Task: estimate the r²SCAN result for SrV2O4Se2 (No. 4) (remark: the magnetic order is undecided).
Answer: total magnetic moment per atom 0.2 Bohr magnetons per atom

Task: estimate the r²SCAN result for Ti3CrC4 (No. 139).
Answer: compression modulus 254 GPa